Relaxed structures from a DFT study of these cases:
- Fe on Ga's site with added H near the interface of Si3N4 on the polar faces of GaN
- Fe on Ga's site near the interface of Si3N4 on the polar faces of GaN

They can include metastable forms and reference structures, such as a clean host or a free molecule. Learned potentials proposed many of the starting structures, and made any amorphous part.

A periodic cell (FeGa74H22N146Si50, charge -3, net moment 1 μB), relaxed in r2SCAN:
293
Lattice="11.4786 0 0 -0.4415 11.4701 0 -0.2932 -0.2245 23.9293" pbc="T T T"
H 7.235 10.399 0.04
N 0.014 6.62 0.535
N 10.042 1.267 0.666
N 9.159 4.396 0.69
N 6.937 1.984 0.816
N 3.804 2.715 0.82
N 0.749 3.548 0.822
N 6.106 4.983 0.753
N 2.129 8.865 0.826
N 10.489 9.657 0.806
N 4.272 11.093 0.779
N 1.646 0.445 0.867
N 3.032 5.779 0.855
N 8.275 7.361 0.912
N 5.226 8.082 0.877
N 7.376 10.418 1.038
Ga 8.681 2.499 1.309
Ga 10.108 7.847 1.333
Ga 0.337 1.675 1.381
Ga 5.644 3.184 1.414
Ga 2.547 4.084 1.447
Ga 10.93 4.854 1.405
Ga 7.827 5.564 1.443
Ga 4.726 6.264 1.402
Ga 1.757 7.032 1.358
Ga 0.798 10.195 1.389
Ga 9.184 10.997 1.393
Ga 6.487 0.293 1.462
Ga 3.335 0.909 1.453
Ga 6.964 8.622 1.535
Ga 3.881 9.344 1.487
N 8.733 2.542 3.32
N 10.938 4.84 3.328
N 1.666 7.101 3.336
N 10.08 7.857 3.297
N 6.487 0.22 3.409
N 3.441 0.965 3.402
N 0.328 1.76 3.357
N 5.61 3.284 3.373
N 2.538 4.017 3.395
N 7.844 5.571 3.366
N 4.785 6.333 3.372
N 6.964 8.624 3.439
N 3.877 9.378 3.402
N 0.782 10.133 3.361
N 9.177 10.943 3.354
Ga 1.646 0.464 3.993
Ga 10.05 1.272 3.986
Ga 6.965 2.02 3.982
Ga 3.863 2.751 4.033
Ga 0.774 3.525 4.004
Ga 9.179 4.297 3.995
Ga 6.075 5.051 4.019
Ga 2.996 5.819 3.977
Ga -0.079 6.611 4.007
Ga 8.321 7.357 4.004
Ga 2.089 8.872 4.021
Ga 10.501 9.654 3.989
Ga 7.401 10.438 4.003
Ga 5.198 8.099 4.053
Ga 4.302 11.172 4.061
N 10.058 1.277 5.935
N 6.969 2.013 5.943
N 9.192 4.316 5.939
N 3 5.823 5.936
N -0.084 6.603 5.942
N 8.315 7.377 5.934
N 10.491 9.677 5.936
N 7.389 10.437 5.936
N 1.653 0.477 5.952
N 3.873 2.763 5.977
N 0.785 3.537 5.954
N 6.094 5.06 5.957
N 5.199 8.121 5.982
N 2.103 8.887 5.955
N 4.299 11.178 5.997
Ga 9.161 10.958 6.525
Ga 6.512 0.234 6.607
Ga 3.404 0.984 6.634
Ga 0.349 1.752 6.619
Ga 8.728 2.534 6.591
Ga 5.641 3.274 6.603
Ga 2.552 4.046 6.605
Ga 10.961 4.82 6.605
Ga 7.865 5.596 6.571
Ga 4.758 6.328 6.596
Ga 1.688 7.105 6.599
Ga 10.083 7.901 6.616
Ga 6.98 8.649 6.578
Ga 3.858 9.389 6.625
Ga 0.777 10.165 6.65
N 8.992 11.122 8.436
N 8.716 2.568 8.538
N 5.644 3.28 8.543
N 7.867 5.617 8.497
N 4.774 6.326 8.532
N 1.719 7.095 8.534
N 10.11 7.867 8.511
N 6.993 8.66 8.517
N 6.479 0.243 8.556
N 3.409 1.002 8.575
N 0.362 1.746 8.584
N 2.565 4.04 8.553
N 10.989 4.798 8.551
N 3.893 9.374 8.556
N 0.867 10.155 8.553
H 9.662 10.439 8.852
Ga 9.188 4.357 9.133
Ga 6.122 5.067 9.143
Ga 8.367 7.411 9.131
Ga 5.233 8.114 9.147
Ga 10.054 1.315 9.191
Ga 6.96 2.016 9.201
Ga 3.881 2.771 9.225
Ga 0.828 3.524 9.244
Ga 3.008 5.819 9.2
Ga -0.06 6.625 9.158
Ga 2.115 8.88 9.239
Ga 7.353 10.442 9.193
Ga 4.269 11.172 9.185
Ga 1.657 0.416 9.271
Fe 10.844 9.359 9.712
N 10.051 1.275 11.12
N 9.196 4.361 11.059
N 6.151 5.061 11.064
N 3.023 5.817 11.138
N -0.03 6.602 11.086
N 8.369 7.407 11.053
N 5.271 8.099 11.079
N 7.433 10.433 11.145
N 4.281 11.132 11.112
N 1.716 0.436 11.241
N 6.976 1.988 11.164
N 3.907 2.785 11.161
N 0.841 3.521 11.238
N 2.181 8.848 11.211
N 10.588 9.806 11.597
Ga 8.755 2.583 11.697
Ga 10.974 4.852 11.663
Ga 7.873 5.654 11.716
Ga 4.809 6.307 11.698
Ga 7.03 8.626 11.713
Ga 6.469 0.181 11.754
Ga 0.353 1.701 11.835
Ga 5.674 3.299 11.786
Ga 1.698 7.062 11.824
Ga 10.133 7.913 11.754
Ga 3.958 9.328 11.771
Ga 3.473 0.996 11.864
Ga 2.623 4.063 11.926
Ga 9.143 11.022 11.873
Ga 0.967 10.132 12.071
H 3.681 1.068 13.433
H 0.199 1.51 13.373
N 8.956 2.933 13.552
N 10.816 5.168 13.599
N 8.092 5.764 13.641
N 4.94 6.249 13.592
N 7.035 8.307 13.611
N 5.682 11.287 13.573
N 5.676 3.498 13.689
N 10.026 7.767 13.659
N 2.979 4.301 13.794
N 1.436 7.115 13.755
N 4.093 8.755 13.774
N 9.045 -0.031 13.92
H 6.635 3.688 13.97
H 0.004 4.494 14.007
N 1.632 9.794 13.983
Si 9.162 4.553 14.082
H 4.257 9.709 14.133
Si 8.429 7.4 14.161
Si 5.515 7.694 14.201
Si 4.608 4.735 14.29
Si -0.182 6.804 14.275
H 0.492 2.629 14.44
H 9.366 10.943 14.43
Si 2.435 8.319 14.489
Si 5.539 1.156 14.615
Si 6.994 11.098 14.633
Si 8.824 1.675 14.693
N 0.6 3.362 15.147
N 7.264 1.292 15.267
Si 2.234 3.867 15.252
Si 0.941 10.557 15.26
N 1.548 0.763 15.5
N 10.71 10.582 15.647
N 9.234 4.298 15.75
N 3.401 2.675 15.833
N 10.122 1.802 15.865
N 5.726 7.625 15.917
N 8.499 7.817 15.877
N 4.633 0.281 15.999
N 4.732 4.817 16.047
N -0.347 6.751 16.029
N 6.63 10.127 15.977
Si -0.087 0.756 16.229
Si 10.65 3.418 16.151
N 2.845 8.008 16.183
Si 3.05 1.115 16.291
H 9.1 5.092 16.361
N 1.992 5.206 16.411
Si 7.073 8.544 16.472
Si 4.603 3.3 16.906
Si 9.844 7.547 16.904
Si 4.41 7.872 16.923
N 1.324 9.99 16.911
H 6.448 1.962 17.019
Si 5.283 10.773 16.975
Si 3.5 5.343 17.19
Si 0.54 5.706 17.157
Si -0.339 10.161 17.279
N -0.379 4.176 17.597
Si 2.544 9.119 17.617
N 4.291 9.479 17.618
N 5.745 2.311 17.679
H 6.838 6.016 17.836
N -0.133 0.283 17.938
N 2.592 1.325 17.923
N 10.343 8.878 17.943
N 9.425 6.401 18.096
N 4.103 6.639 18.111
N 6.872 0.068 18.198
N 3.588 3.952 18.168
N 7.119 8.717 18.185
H 2.02 0.604 18.335
H 8.751 2.131 18.45
N 0.633 6.699 18.601
Si 7.95 5.964 18.797
Si 2.74 2.707 18.902
Si 7.402 10.321 18.902
N 9.614 2.179 18.985
Si 10.069 3.85 19.018
Si 5.929 1.247 19.142
Si 10.376 0.689 19.332
N 8.373 4.402 19.338
Si 10.591 6.469 19.382
N 2.123 8.806 19.354
N 9.01 10.646 19.471
Si 10.138 9.274 19.646
Si 6.528 8.087 19.743
Si 4.303 6.237 19.831
N 1.392 3.033 19.933
N 5.014 -0.116 19.967
Si 1.628 7.229 19.952
N 3.89 2.239 20.071
N 10.947 4.92 20.065
N 5.455 4.865 20.174
N 2.595 5.829 20.284
N 7.521 6.816 20.257
N 9.922 7.74 20.321
N 4.921 7.878 20.296
N 6.675 9.71 20.347
N 6.438 2.438 20.365
Si 7.142 4.004 20.439
N 2.185 0.285 20.484
Si 1.155 4.618 20.61
N -0.013 9.872 20.613
Si 1.733 10.035 20.587
Si 4.929 3.325 20.749
Si 3.807 0.699 20.786
Si 4.807 9.701 20.818
N 11.035 0.982 20.919
Si 1.15 1.58 20.97
H -0.359 10.747 21.04
Si 8.719 7.319 21.476
H 0.182 8.191 21.533
N 0.718 7.323 21.568
N 3.152 9.841 21.689
Si 7.292 10.044 21.954
N 8.437 0.186 22.204
N 7.365 4.268 22.178
N 0.778 4.778 22.318
N 8.211 8.672 22.345
H 7.645 0.803 22.414
N 4.513 3.606 22.397
N 9.559 5.966 22.351
N 5.542 10.111 22.425
N 4.09 0.917 22.465
N 1.678 2.262 22.49
N 10.126 2.96 22.544
H 5.494 6.094 22.545
Si 9.968 1.091 22.588
Si -0.158 6.186 22.646
Si 8.978 4.323 22.839
Si 5.783 4.697 22.93
Si 3.409 2.379 23.025
Si 0.359 3.282 23.022
Si 4.057 10.806 22.96
H 1.894 8.645 23.734
H 10.116 9.458 23.715
H 7.936 7.311 23.83
H 4.968 7.918 23.787

A periodic cell (FeGa74H22N146Si50, charge -3, net moment 1 μB), relaxed in r2SCAN:
293
Lattice="11.4786 0 0 -0.4415 11.4701 0 -0.2932 -0.2245 23.9293" pbc="T T T"
H 7.269 10.392 0.041
N 0.022 6.618 0.535
N 10.054 1.263 0.666
N 9.168 4.392 0.692
N 6.953 1.978 0.821
N 3.816 2.715 0.82
N 0.758 3.547 0.824
N 6.118 4.979 0.754
N 2.145 8.862 0.824
N 10.505 9.654 0.807
N 4.287 11.092 0.778
N 1.66 0.446 0.876
N 3.046 5.775 0.852
N 8.288 7.357 0.916
N 5.246 8.077 0.877
N 7.395 10.414 1.04
Ga 8.696 2.492 1.318
Ga 1.769 7.027 1.35
Ga 10.121 7.844 1.335
Ga 0.346 1.674 1.383
Ga 5.659 3.178 1.415
Ga 2.558 4.081 1.447
Ga 10.939 4.851 1.407
Ga 7.839 5.56 1.446
Ga 4.74 6.261 1.401
Ga 0.814 10.191 1.387
Ga 9.201 10.994 1.4
Ga 6.507 0.286 1.466
Ga 3.355 0.908 1.45
Ga 6.982 8.621 1.541
Ga 3.901 9.341 1.48
N 8.756 2.527 3.33
N 10.952 4.835 3.33
N 1.682 7.092 3.329
N 10.097 7.852 3.298
N 6.518 0.209 3.415
N 3.471 0.962 3.397
N 0.339 1.757 3.359
N 5.633 3.277 3.374
N 2.554 4.011 3.395
N 7.862 5.561 3.369
N 4.803 6.326 3.371
N 6.987 8.621 3.445
N 3.905 9.374 3.395
N 0.805 10.13 3.361
N 9.201 10.935 3.357
Ga 1.672 0.472 3.97
Ga 10.069 1.253 4.012
Ga 6.987 2.01 3.99
Ga 3.884 2.749 4.03
Ga 0.788 3.52 4.006
Ga 9.195 4.284 4.002
Ga 6.093 5.044 4.02
Ga 3.012 5.813 3.974
Ga -0.064 6.605 4.005
Ga 8.339 7.348 4.006
Ga 5.222 8.092 4.05
Ga 2.12 8.862 3.997
Ga 10.521 9.649 3.99
Ga 7.435 10.431 4.028
Ga 4.331 11.167 4.059
N 1.692 0.495 5.928
N 9.208 4.298 5.946
N 3.014 5.82 5.935
N -0.067 6.595 5.943
N 8.335 7.364 5.935
N 2.148 8.874 5.93
N 10.537 9.663 5.936
N 10.083 1.243 5.963
N 6.993 2.001 5.95
N 3.896 2.767 5.973
N 0.8 3.532 5.956
N 6.109 5.053 5.958
N 5.225 8.11 5.977
N 7.439 10.423 5.961
N 4.335 11.175 5.996
Ga 0.836 10.173 6.536
Ga 6.556 0.218 6.623
Ga 3.444 0.988 6.622
Ga 0.368 1.746 6.622
Ga 8.756 2.508 6.608
Ga 5.667 3.265 6.604
Ga 2.567 4.041 6.602
Ga 10.973 4.813 6.607
Ga 7.882 5.582 6.573
Ga 4.774 6.321 6.596
Ga 1.702 7.103 6.587
Ga 10.098 7.894 6.615
Ga 7.004 8.638 6.59
Ga 3.897 9.384 6.612
Ga 9.211 10.921 6.64
N 5.667 3.269 8.543
N 7.867 5.585 8.498
N 4.769 6.319 8.533
N 1.709 7.113 8.527
N 10.076 7.866 8.508
N 6.99 8.639 8.523
N 3.925 9.377 8.544
N 1.071 10.233 8.455
N 9.154 10.952 8.538
N 6.528 0.218 8.57
N 3.464 1.017 8.565
N 0.381 1.746 8.588
N 8.752 2.524 8.552
N 2.568 4.041 8.552
N 10.99 4.809 8.553
H 0.155 9.939 8.853
Ga 9.194 4.325 9.135
Ga 6.12 5.056 9.146
Ga -0.082 6.652 9.144
Ga 8.339 7.375 9.146
Ga 5.247 8.106 9.148
Ga 10.074 1.201 9.197
Ga 6.986 1.996 9.206
Ga 3.904 2.787 9.224
Ga 0.821 3.532 9.243
Ga 2.999 5.821 9.196
Ga 2.191 8.859 9.228
Ga 7.451 10.42 9.208
Ga 4.316 11.173 9.185
Ga 1.726 0.504 9.273
Fe 10.107 9.523 9.701
N 10.041 1.269 11.138
N 9.178 4.361 11.061
N 6.116 5.051 11.066
N 2.992 5.829 11.134
N -0.071 6.655 11.068
N 8.307 7.37 11.07
N 5.237 8.1 11.081
N 4.26 11.135 11.112
N 1.702 0.452 11.225
N 6.965 1.988 11.17
N 3.888 2.788 11.16
N 0.819 3.545 11.236
N 2.144 8.861 11.18
N 7.402 10.436 11.181
Ga 10.948 4.885 11.647
N 10.547 9.817 11.589
Ga 8.75 2.58 11.697
Ga 7.834 5.63 11.731
Ga 4.783 6.308 11.697
Ga 10.07 7.929 11.75
Ga 6.998 8.624 11.719
Ga 6.448 0.182 11.763
Ga 0.335 1.718 11.832
Ga 5.657 3.291 11.787
Ga 1.664 7.076 11.814
Ga 3.929 9.334 11.768
Ga 3.458 1 11.869
Ga 2.604 4.071 11.925
Ga 9.102 11.041 11.934
Ga 0.918 10.139 12.021
H 3.653 1.076 13.436
H 0.222 1.519 13.373
N 8.944 2.934 13.556
N 10.799 5.179 13.588
N 4.918 6.249 13.591
N 7.009 8.304 13.616
N 5.657 11.307 13.585
N 5.661 3.494 13.692
N 8.066 5.756 13.653
N 1.411 7.125 13.744
N 9.994 7.77 13.656
N 2.965 4.301 13.792
N 4.067 8.761 13.765
N 9.024 -0.024 13.946
H 6.62 3.686 13.971
H -0.009 4.506 13.989
N 1.601 9.803 13.96
Si 9.148 4.553 14.082
H 4.235 9.714 14.124
Si 8.401 7.396 14.164
Si 5.491 7.695 14.2
Si 4.593 4.734 14.29
Si -0.206 6.814 14.268
H 0.476 2.638 14.434
Si 2.408 8.331 14.48
H 9.342 10.95 14.464
Si 5.519 1.174 14.628
Si 6.968 11.112 14.645
Si 8.806 1.686 14.707
N 0.584 3.372 15.141
Si 0.921 10.565 15.246
N 7.245 1.305 15.282
Si 2.218 3.87 15.251
N 1.531 0.769 15.501
N 10.691 10.59 15.644
N 3.382 2.679 15.836
N 9.226 4.304 15.75
N 10.109 1.809 15.873
N 5.704 7.629 15.915
N 8.479 7.817 15.879
N 4.614 0.286 16.007
N 4.719 4.817 16.047
N -0.362 6.757 16.023
N 6.609 10.13 15.98
Si -0.1 0.762 16.232
Si 10.641 3.425 16.152
N 2.826 8.016 16.174
Si 3.032 1.118 16.295
H 9.088 5.098 16.36
N 1.98 5.212 16.407
Si 7.054 8.547 16.47
Si 4.589 3.301 16.907
Si 9.828 7.551 16.902
Si 4.389 7.876 16.92
N 1.308 9.993 16.899
H 6.436 1.968 17.02
Si 5.265 10.776 16.979
Si 3.487 5.345 17.188
Si 0.528 5.714 17.151
Si -0.353 10.164 17.273
N 11.092 4.182 17.596
Si 2.526 9.125 17.611
N 4.273 9.481 17.617
N 5.732 2.314 17.682
H 6.828 6.018 17.838
N -0.144 0.284 17.938
N 2.576 1.329 17.927
N 10.329 8.882 17.939
N 9.415 6.403 18.095
N 4.086 6.643 18.108
N 6.862 0.07 18.198
N 3.575 3.956 18.169
N 7.106 8.719 18.183
H 2.002 0.61 18.34
H 8.75 2.135 18.448
N 0.624 6.705 18.596
Si 7.942 5.965 18.797
Si 2.729 2.71 18.906
Si 7.394 10.322 18.901
N 9.61 2.182 18.988
Si 10.064 3.853 19.018
Si 5.924 1.249 19.141
Si 10.37 0.691 19.333
N 8.368 4.404 19.336
N 2.111 8.811 19.35
Si 10.584 6.473 19.378
N 9.002 10.649 19.472
Si 10.13 9.277 19.644
Si 6.521 8.087 19.742
Si 4.295 6.239 19.827
N 1.38 3.035 19.935
Si 1.62 7.233 19.948
N 5.008 -0.112 19.966
N 3.878 2.245 20.077
N 10.941 4.926 20.064
N 5.449 4.868 20.171
N 2.587 5.832 20.281
N 7.516 6.817 20.257
N 9.916 7.743 20.32
N 4.914 7.879 20.293
N 6.67 9.71 20.346
N 6.431 2.441 20.363
Si 7.138 4.004 20.438
N 2.18 0.286 20.486
Si 1.149 4.621 20.61
N -0.019 9.874 20.613
Si 1.727 10.037 20.587
Si 4.923 3.329 20.747
Si 3.802 0.702 20.787
Si 4.802 9.702 20.817
N 11.031 0.982 20.92
Si 1.145 1.582 20.972
H -0.366 10.749 21.039
Si 8.715 7.32 21.476
H 0.175 8.192 21.531
N 0.713 7.326 21.566
N 3.148 9.842 21.688
Si 7.289 10.044 21.952
N 8.436 0.186 22.209
N 7.369 4.265 22.177
N 0.776 4.78 22.318
N 8.208 8.673 22.345
H 7.646 0.801 22.432
N 4.517 3.608 22.398
N 9.558 5.967 22.353
N 5.54 10.11 22.422
N 4.09 0.917 22.465
N 1.681 2.263 22.491
N 10.13 2.958 22.546
H 5.5 6.092 22.547
Si 9.97 1.088 22.589
Si -0.159 6.188 22.645
Si 8.982 4.321 22.84
Si 5.789 4.695 22.932
Si 3.413 2.38 23.025
Si 0.363 3.283 23.024
Si 4.06 10.807 22.96
H 1.91 8.642 23.731
H 10.131 9.457 23.716
H 7.946 7.304 23.834
H 4.993 7.913 23.787

A periodic cell (FeGa74H22N146Si50, charge -2), relaxed in r2SCAN:
293
Lattice="11.4786 0 0 -0.4415 11.4701 0 -0.2932 -0.2245 23.9293" pbc="T T T"
H 7.208 10.312 0.006
N 10.156 1.233 0.426
N 0.03 6.63 0.531
N 9.178 4.408 0.673
N 1.681 0.432 0.808
N 6.982 1.969 0.769
N 3.832 2.714 0.832
N 0.758 3.568 0.825
N 6.128 4.981 0.758
N 3.054 5.776 0.841
N 2.161 8.857 0.814
N 10.531 9.637 0.761
N 4.294 11.09 0.771
N 8.296 7.356 0.906
N 5.252 8.078 0.875
N 7.403 10.407 0.991
Ga 8.724 2.504 1.246
Ga 10.128 7.842 1.338
Ga 9.222 10.973 1.301
Ga 6.518 0.282 1.442
Ga 0.401 1.677 1.35
Ga 5.686 3.172 1.41
Ga 10.945 4.875 1.416
Ga 4.744 6.262 1.414
Ga 1.782 7.03 1.36
Ga 0.834 10.186 1.375
Ga 3.36 0.901 1.454
Ga 2.579 4.09 1.463
Ga 7.842 5.564 1.458
Ga 6.987 8.613 1.541
Ga 3.908 9.338 1.488
N 8.779 2.521 3.248
N 0.353 1.748 3.313
N 10.96 4.836 3.326
N 1.689 7.092 3.332
N 10.099 7.85 3.287
N 0.806 10.128 3.337
N 9.204 10.949 3.269
N 6.511 0.21 3.383
N 3.46 0.951 3.394
N 5.643 3.267 3.362
N 2.563 4.007 3.398
N 7.867 5.558 3.369
N 4.807 6.321 3.375
N 6.988 8.613 3.437
N 3.899 9.368 3.399
Ga 1.668 0.45 3.996
Ga 10.082 1.256 3.962
Ga 7.002 2.003 3.964
Ga 3.89 2.736 4.033
Ga 0.795 3.514 4.001
Ga 9.204 4.28 3.985
Ga 6.097 5.037 4.025
Ga 3.016 5.812 3.99
Ga -0.058 6.609 4.012
Ga 8.346 7.347 4.016
Ga 2.108 8.866 4.023
Ga 10.52 9.653 3.962
Ga 7.432 10.431 3.979
Ga 5.218 8.09 4.061
Ga 4.327 11.16 4.061
N 1.669 0.459 5.95
N 10.081 1.263 5.906
N 6.996 1.996 5.924
N 0.802 3.52 5.948
N 9.21 4.295 5.926
N 3.02 5.806 5.941
N -0.067 6.592 5.938
N 8.337 7.361 5.942
N 10.499 9.671 5.899
N 7.412 10.422 5.911
N 3.893 2.742 5.977
N 6.113 5.041 5.959
N 5.212 8.104 5.988
N 2.111 8.878 5.954
N 4.32 11.161 5.996
Ga 9.178 10.946 6.517
Ga 6.538 0.214 6.601
Ga 3.419 0.962 6.636
Ga 0.367 1.735 6.622
Ga 8.754 2.514 6.585
Ga 5.664 3.252 6.599
Ga 2.569 4.028 6.606
Ga 10.978 4.812 6.606
Ga 7.886 5.578 6.576
Ga 4.779 6.308 6.606
Ga 1.704 7.091 6.601
Ga 10.109 7.905 6.63
Ga 6.998 8.634 6.576
Ga 3.864 9.37 6.634
Ga 0.768 10.146 6.662
N 9.053 11.065 8.434
N 8.74 2.541 8.53
N 5.659 3.249 8.546
N 11.004 4.802 8.55
N 7.884 5.6 8.505
N 4.795 6.292 8.547
N 1.741 7.068 8.528
N 10.139 7.917 8.524
N 6.993 8.64 8.513
N 6.505 0.209 8.557
N 3.411 0.965 8.588
N 0.379 1.735 8.589
N 2.58 4.016 8.56
N 3.868 9.345 8.569
N 0.786 10.128 8.58
H 9.79 10.365 8.761
Ga 9.213 4.337 9.129
Ga 8.399 7.415 9.123
Ga 5.232 8.091 9.142
Ga 10.076 1.272 9.186
Ga 6.987 1.987 9.183
Ga 3.889 2.742 9.214
Ga 0.829 3.518 9.24
Ga 6.145 5.034 9.155
Ga 3.019 5.8 9.201
Ga -0.05 6.666 9.162
Ga 7.407 10.407 9.183
Ga 4.284 11.134 9.175
Ga 1.647 0.385 9.29
Ga 2.048 8.855 9.256
Fe 10.853 9.41 9.838
N 8.363 7.37 11.044
N 10.062 1.277 11.118
N 9.206 4.341 11.059
N 6.161 4.989 11.106
N -0.006 6.556 11.087
N 5.283 8.046 11.082
N 7.442 10.406 11.147
N 4.294 11.097 11.12
N 6.997 1.963 11.157
N 3.916 2.763 11.177
N 0.849 3.494 11.243
N 3.035 5.79 11.15
N 2.203 8.816 11.229
N 1.759 0.434 11.306
N 10.622 9.845 11.632
Ga 6.495 0.153 11.712
Ga 8.774 2.573 11.7
Ga 10.98 4.828 11.661
Ga 7.891 5.631 11.711
Ga 4.821 6.255 11.699
Ga 10.158 7.905 11.679
Ga 7.04 8.592 11.7
Ga 3.524 0.976 11.834
Ga 5.687 3.232 11.77
Ga 1.7 7.039 11.826
Ga 3.972 9.276 11.758
Ga 9.156 11.019 11.843
Ga 0.358 1.687 11.852
Ga 2.609 4.048 11.915
Ga 0.99 10.097 12.06
H 0.172 1.529 13.393
N 6.096 -0.048 13.541
H 3.944 1.185 13.48
N 8.93 2.946 13.564
N 10.802 5.171 13.604
N 8.08 5.764 13.642
N 5.018 6.095 13.604
N 10.014 7.776 13.613
N 7.001 8.273 13.599
N 5.58 3.149 13.849
N 2.952 4.258 13.803
N 1.423 7.114 13.763
N 4.091 8.659 13.773
N 8.989 0.025 13.973
H -0.014 4.503 14.018
N 1.645 9.812 14.015
H 6.549 3.377 14.094
Si 9.149 4.564 14.086
Si 8.424 7.409 14.133
H 4.292 9.601 14.142
Si 5.518 7.596 14.196
Si 4.564 4.638 14.342
Si -0.205 6.817 14.255
Si 5.508 1.297 14.509
H 0.443 2.64 14.456
Si 2.414 8.318 14.497
H 9.301 10.974 14.459
Si 6.937 11.186 14.631
Si 8.793 1.71 14.725
N 0.557 3.365 15.173
N 7.191 1.381 15.271
Si 2.179 3.883 15.266
Si 0.914 10.578 15.272
N 1.514 0.791 15.513
N 10.684 10.616 15.689
N 9.203 4.319 15.759
N 4.628 0.415 15.908
N 10.074 1.822 15.926
N 3.37 2.712 15.85
N 5.712 7.624 15.917
N 8.486 7.859 15.852
N 6.581 10.162 15.932
N -0.376 6.775 16.02
N 4.711 4.812 16.083
Si 10.608 3.441 16.177
N 2.818 8.015 16.196
Si -0.118 0.786 16.268
Si 3.014 1.151 16.286
H 9.063 5.119 16.36
N 1.957 5.231 16.405
Si 7.051 8.579 16.432
Si 9.817 7.576 16.89
Si 4.394 7.907 16.91
N 1.305 10.025 16.927
Si 5.263 10.846 16.912
H 6.395 2.013 17.025
Si 4.542 3.319 16.971
Si 3.457 5.375 17.198
Si 0.505 5.737 17.15
Si -0.35 10.188 17.309
N 11.073 4.195 17.617
Si 2.525 9.145 17.61
N 4.263 9.552 17.552
N 5.697 2.333 17.708
H 6.815 6.034 17.833
N 2.587 1.338 17.935
N 10.317 8.902 17.948
N -0.148 0.307 18.005
N 9.402 6.429 18.088
N 4.081 6.672 18.108
N 6.862 0.104 18.172
N 3.507 3.984 18.197
N 7.1 8.752 18.152
H 2.026 0.605 18.341
H 8.76 2.123 18.612
N 0.613 6.728 18.594
Si 7.932 5.982 18.789
Si 2.67 2.72 18.931
Si 7.377 10.345 18.876
Si 10.062 3.873 19.049
Si 5.926 1.26 19.138
N 9.636 2.192 19.125
N 8.354 4.415 19.331
N 2.116 8.83 19.347
Si 10.362 0.673 19.417
Si 10.57 6.5 19.37
N 8.982 10.657 19.508
Si 10.115 9.283 19.644
Si 6.506 8.114 19.715
Si 4.283 6.261 19.825
N 4.978 -0.071 19.947
Si 1.61 7.251 19.946
N 1.291 3.016 19.956
N 3.799 2.297 20.131
N 10.924 4.965 20.076
N 5.432 4.888 20.166
N 7.502 6.849 20.244
N 2.571 5.844 20.276
N 9.905 7.758 20.319
N 4.9 7.91 20.276
N 6.639 9.743 20.313
N 6.397 2.463 20.359
Si 7.114 4.027 20.431
N 2.143 0.306 20.51
Si 1.121 4.64 20.609
N -0.024 9.877 20.602
Si 1.722 10.05 20.584
Si 3.776 0.734 20.792
Si 4.895 3.356 20.752
Si 4.784 9.73 20.799
Si 1.129 1.588 21.05
N 10.989 0.927 21.131
H -0.383 10.694 21.113
Si 8.697 7.362 21.466
H 0.172 8.223 21.522
N 0.71 7.357 21.563
N 3.142 9.867 21.675
Si 7.262 10.089 21.911
N 8.361 0.28 22.137
N 7.363 4.292 22.167
N 0.772 4.822 22.315
N 8.207 8.74 22.308
N 4.518 3.629 22.41
N 9.546 6.018 22.355
N 5.531 10.144 22.398
H 7.565 0.812 22.51
N 4.079 0.933 22.467
Si 9.803 1.253 22.498
N 1.675 2.297 22.528
N 10.119 3.03 22.508
H 5.498 6.11 22.553
Si -0.162 6.23 22.65
Si 8.968 4.39 22.832
Si 5.787 4.714 22.942
Si 3.427 2.399 23.043
Si 0.379 3.346 23.038
Si 4.05 10.822 22.957
H 1.93 8.63 23.722
H 10.168 9.396 23.669
H 7.948 7.28 23.825
H 4.989 7.904 23.785
